First-principles data

Within MS1, lead on the molybdenum site (site 2 of 2) in zinc molybdenum oxide Zn3Mo2O9 in P2_1/m, #11 (substituted fraction x = 1/4) is found to have a net spin magnetic moment per cell of 2 Bohr magnetons and a maximum local spin moment of 0.743 Bohr magnetons.
The (010) surface of calcium iridium germanide Ca3Ir2Ge4 in C2/m, #12 (slab thickness = 6.4 Å) was studied in r²SCAN, where its electronic DOS in a window of about ±0.2 eV centered on the Fermi energy equals 0.352 states/eV per atom.
Within r²SCAN, a sheet of mercury iodide HgI2 is found to have an electron affinity χ of 4.4 eV.
YVN2 in P63/mmc was studied in r²SCAN, where its V/N equals 11 Å^3/atom.
Y substituting for Cr in Cr in Im-3m (1 in 32) was studied in HSEsol, where its electronic DOS in a window of about ±0.4 eV centered on the Fermi energy equals 0.432 states/eV per atom.
A neutral aluminum monovacancy (site 1 of 3) in AgAl6 intermetallic in I4/mmm, #139 (periodic cell with 35 atoms) was studied in r²SCAN, where its average displacement of first-nearest-neighbor atoms away from the defect site equals -0.040 angstrom and its maximum displacement of a host atom from its unrelaxed position equals 0.056 angstrom.
Within r²SCAN, a neutral As-on-B antisite (next to 3 As and 1 P) in Al3B3P4As2 in P3m1 (48-atom cell) is found to have an average displacement of first-nearest-neighbor atoms away from the defect site of 0.304 angstrom and a maximum displacement of a host atom from its unrelaxed position of 0.340 angstrom.
Within MACE-MPA-0 (machine-learned potential), FeRh4ZnIn2 intermetallic in P4/mmm, #123 is found to have a formation enthalpy of -0.3 eV per atom.
A neutral Sb-on-S antisite (next to 1 Cu and 1 S) in Rb2Ba3Cu2Sb2S10 in C2/m (38-atom cell) was studied in HLE16 (remark: doubtful), where its calculated widest gap in the density of states around EF equals 0.621 eV.
The (010) surface of yttrium scandium oxide YScO4 in Cm, #8 (slab thickness = 7.1 Å) was studied in r²SCAN, where its electron affinity χ equals 1.2 eV.
Within GGA-PBEsol, the (11-20) surface of KLaSSe in R3m, #160 (slab thickness = 4.3 Å) is found to have a valence band maximum below the vacuum level of 4.8 eV.
Within HSE, RuNiCu2 intermetallic in R3m, #160 (remark: doubtful: it includes the strain energy of another functional's geometry) is found to have a formation enthalpy of 0.2 eV per atom.
VSn2Se6 in R-3 was studied in r²SCAN+D3(BJ) (remark: not the ground state; doubtful), where its unit-cell parameter a equals 6.552 angstrom, its cell parameter along the c axis equals 17.57 angstrom, its D_calc equals 5.814 g/cm³, its nearest-neighbor distance averaged over all atoms equals 2.550 angstrom and its mean layer spacing equals 5.856 angstrom.
Sc3SiSe2 in Immm, #71 was studied in GGA-PBEsol, where its formation enthalpy equals -1.4 eV per atom.
RbGaH in C2/m was studied in SOGGA, where its V/N equals 23 Å^3/atom.
Within r²SCAN, Sr3PbSb2O in I4mm, #107 (remark: doubtful) is found to have an effective mass of electrons of 0.50 m_0.